{"formula": "MgCp2 adsorbed on α-cristobalite SiO2(101) with 2.4 OSiMe3 and 2.4 OH per nm²", "case": "0.61 intact molecules per nm²", "xc": "r²SCAN+rVV10", "remark": "one of several forms of this termination", "surface deformation energy [eV]": 0.01, "adsorbate distortion energy [eV]": 0.00, "interaction energy of the deformed adsorbate and surface [eV]": -0.47, "adsorption energy contribution from nonlocal vdW correlation [eV]": -0.34}
{"formula": "low-density amorphous InGaZnO₄ (5.24 g/cm³)", "case": "In atom (bonded to 5 O; 3.73 Å from the defect) at an O vacancy (charge +2; the missing O was bonded to 1 In, 1 Ga and 1 Zn; nearest metals Ga at 2.1 Å, In at 2.4 Å, Zn at 2.4 Å, Zn at 2.8 Å and In at 3.2 Å)", "xc": "HSE06 on r²SCAN geometries", "remark": "such values missed their lab check, which had only other elements; a learned potential made the glass; the sign means little, as η is near 1", "¹¹⁵In C_Q [MHz]": -269}
{"formula": "basal I2 SF, (0001) plane, in a random A3-type Ti₀.₅Zr₀.₅ alloy", "case": "without solute segregation", "xc": "RPBE on r²SCAN geometries", "remark": "the same calculation in r2SCAN missed its lab check", "excess energy of the fault per unit area [mJ/m²]": 217}
{"formula": "an isolated pair of neutral Ag and Au atoms", "case": "lowest electronic state found, head-on collision, by centre-of-mass energy", "xc": "scalar-relativistic CCSD(T)", "remark": "not checked against measurements", "closest-approach distance at 1 eV [angstrom]": 2.006, "closest-approach distance at 3 eV [angstrom]": 1.915, "closest-approach distance at 10 eV [angstrom]": 1.742, "closest-approach distance at 30 eV [angstrom]": 1.526, "closest-approach distance at 100 eV [angstrom]": 1.253, "closest-approach distance at 300 eV [angstrom]": 0.998}
{"formula": "Co_4 adsorbed on O-for-N substituted TiN(111) (the next N layer fully replaced by O)", "case": "unreacted with the surface", "xc": "r²SCAN+rVV10", "remark": "this method missed its lab check; an idealized termination", "energy of the heaped or upright form less the flat-lying form [eV]": -0.43}
{"formula": "slab model of the orthorhombic Pca21 ZrO₂ (001) surface (free-standing, 6 cation layers)", "case": "spontaneous polarization along c, positive termination gains 1 F⁻ and negative termination gains 1 H⁺, both per 27 Å²", "xc": "r²SCAN+rVV10", "remark": "not checked against measurements", "⟨M–O⟩ bond length of 4-coordinated O at the positive polar (P⁺) termination [angstrom]": 2.20, "mean Bader charge of 4-coordinate oxygen at the positively polarised face [e]": -1.36}
{"formula": "Pb-substituted polar orthorhombic Hf₀.₅Zr₀.₅O₂ with Pb on 6.25% of cation sites and 3.12% of the O sites vacant to compensate it", "case": "relaxed lattice parameters and positions (zero stress), one Hf₁₅Zr₁₅Pb₂O₆₂ SQS, no configurational averaging", "xc": "r²SCAN+rVV10", "effective coordination number (ECN) of Pb": 5.6, "average first-shell bond length of Pb [angstrom]": 2.424, "effective coordination number (ECN) of Hf": 6.6, "average first-shell bond length of Hf [angstrom]": 2.126, "effective coordination number (ECN) of Zr": 6.5, "average first-shell bond length of Zr [angstrom]": 2.140}
{"formula": "gas-phase ion-pair formation e⁻ + YH(OEt)2 → YH(OEt)⁺ + OEt⁻ + e⁻", "xc": "ωB97M-V//ωB97X-D3(BJ)", "remark": "not checked against measurements", "thermochemical threshold at 0 K [eV]": 9.00}
{"formula": "surface-bound SiH₂CH₃ on silicon-terminated Mo₃Si(110)", "xc": "r²SCAN+rVV10//rev-vdW-DF2", "remark": "the same calculation in rev-vdW-DF2 missed its lab check", "formation energy taking CH₄(g), SiH₄(g) and H₂(g) as reference states [eV]": -1.20}
{"formula": "one Ga atom on free-standing monolayer h-BN with a 21.8° tilt boundary of pentagons and heptagons, with B-B bonds", "case": "at the transition state for passing through", "xc": "r²SCAN+rVV10", "E_def of the sheet [eV]": 6.84}
{"formula": "rhombohedral LaAlO₃", "sg": "#167", "case": "V(O), ground-state configuration in each charge state", "xc": "HSE06", "remark": "rough, as the host's stress is far from linear; the supercell may bias an open shell's anisotropy; it may have changed its form; not checked against measurements", "strain-induced shift in formation energy under -2% in-plane biaxial strain on (001), q = +1, E_F = E_VBM [meV]": -12}
{"formula": "an interstitial O2 molecule in amorphous In-Zn oxide (In:Zn = 2:1)", "case": "charge -2, as a peroxide ion, with O bonded to In at 2.26 Å, In at 2.35 Å, and O bonded to Zn at 2.10 Å, In at 2.32 Å, In at 2.35 Å", "xc": "r²SCAN", "remark": "a learned potential made the glass", "bond length d(O-O) [angstrom]": 1.478, "highest local vibrational mode frequency of the defect (harmonic, frozen host) [1/cm]": 837, "⟨q_Bader⟩ of those O atoms [e]": -0.71}
{"formula": "H-Si(100) surface (2×1, 1 H on each dimer atom)", "case": "etch step (*O)(*Si)(*SiH)SiF + HF(g) + H2O(g) → (*Si)(*SiH)SiF2···*OH + H2O(g) (HF adding across the Si-O back bond, with H2O as the proton's relay; O inserted in one of its back bonds), 1.18 nm² surface cell", "xc": "RPBE//r²SCAN+rVV10", "remark": "r2SCAN+rVV10 missed its lab check on barriers; a better way to the gas may need less", "overall energy barrier (largest increase from any state to a subsequent one, including desorption) [eV]": 1.01}
{"formula": "pristine (111) facet of Cu", "case": "ordered monolayer of the alcohol C18H38O (R-OH → RO* + ½ H2, R = octadecyl)", "xc": "optB88-vdW on rev-vdW-DF2 geometries", "remark": "this kind of calculation missed its lab check", "grafting density σ with minimum energy per molecule (σ = 3.64, 4.55 or 5.21) [molecules/nm²]": 4.55}
{"formula": "an O vacancy near the interface of SiO2 on 4H-SiC(11-20)", "case": "0.0 Å into the amorphous SiO2 from interface 1, total charge 0, reaction: Si-Si + H2 → Si-H + H-Si", "xc": "HISS + transition-state theory with a kT/h prefactor", "remark": "one path at one site in one model; may include a change elsewhere in the stack; the reactants have a lower arrangement; not checked against measurements", "common logarithm of the forward rate coefficient in s⁻¹, with zero-point correction, at 125 °C": -12.8, "common logarithm of the forward rate coefficient in s⁻¹, with zero-point correction, at 400 °C": -2.0}
{"formula": "surface dissociation of adsorbed B2 to 2 adsorbed B atoms on the silicon-terminated (101̄2) facet of TaSi₂", "xc": "r²SCAN+rVV10//rev-vdW-DF2", "remark": "the same calculation in rev-vdW-DF2 missed its lab check; the surface itself rearranges; a lower path, on which other bonds change too, may exist", "E_TS − E_IS, with the adsorbed reactant as initial state [eV]": 0.99}
{"formula": "Al(Me-amd)(CH₃)₂* on mixed Al/Sc-terminated Al₃Sc(111)", "case": "Me-amd: N,N'-dimethylacetamidinate", "xc": "optB88-vdW//rev-vdW-DF2", "remark": "the same calculation in rev-vdW-DF2 missed its lab check", "binding energy to the surface (negative if bound) [eV]": -1.40, "formation energy referenced to solid Al and gas-phase CH₄, NH₃ and H₂ [eV]": 2.89}
{"formula": "gaseous Mo(OH)2Cl3", "xc": "ωB97M-V//ωB97X-D3(BJ)", "ground-state spin multiplicity (2S+1)": 2}
{"formula": "surface reaction SiCH₃* → CH₃* + Si* on the Si-terminated NbSi₂(101̄2) surface", "xc": "r²SCAN+rVV10//rev-vdW-DF2", "remark": "not checked against measurements", "ΔE_r (each adsorbed species calculated separately) [eV]": 0.21}
{"formula": "amorphous HfO₂ with 6.7×10¹⁴ OH/cm²", "case": "reaction [C4H9S]* + Hf(OtBu)4 → OtBu* + [C4H9S]Hf(OtBu)3 (Hf(OtBu)4 = tetrakis(tert-butoxo)hafnium) at a full inhibitor layer of butanethiol (bound by BuSH + OH* → C4H9S* + H2O; 3.3 per nm²), less one molecule per cell,, 1.19 nm² supercell", "xc": "optB88-vdW//r²SCAN+rVV10", "remark": "not checked against measurements; one patch of a glass that a learned potential made", "overall energy change of reaction from isolated reactants to isolated products [eV]": 1.19}
{"formula": "elementary step SiI₂OH* + * → SiIOH* + I* on tetragonal MoSi₂(112) with Si termination", "xc": "rev-vdW-DF2", "breaking Si-I bond distance at the TS [angstrom]": 2.88, "absolute value of the transition-state imaginary frequency, frozen slab [1/cm]": 7, "Bader charge on the adsorbate in the transition state (net) [e]": -0.35, "E_ZPE(TS) − E_ZPE(IS) [eV]": 0.01}
{"formula": "the reaction Mo(HN(CH3)2)(NH)* → Mo(NH)* + HN(CH3)2* on Mo/N-terminated β-Mo2N(001)", "xc": "harmonic transition-state theory on rev-vdW-DF2", "remark": "this method missed its lab check on barriers; the program warned about an electronic state", "log10 of the reverse reaction rate per site in s⁻¹ at unit coverages and 300 °C": 4.9}
{"formula": "gaseous Ir(hfac)(C2H4)", "case": "name: (ethylene)(hexafluoroacetylacetonato)iridium", "xc": "ωB97M-V//ωB97X-D3(BJ)", "Ir(5d) character of the hole left by vertical ionisation [%]": 82, "Ir(6s) character of the hole left by vertical ionisation [%]": 12, "root-mean-square radius of the orbital emptied on vertical ionisation [angstrom]": 1.3}
{"formula": "gaseous VO(OH)3", "case": "name: trihydroxooxovanadium", "xc": "ωB97M-V//ωB97X-D3(BJ)", "remark": "not checked against measurements; unsure, as CCSD(T) disagrees", "VEA [eV]": 0.69, "EA (adiabatic) [eV]": 1.69, "anion vertical electron detachment energy (VEDE) [eV]": 2.81}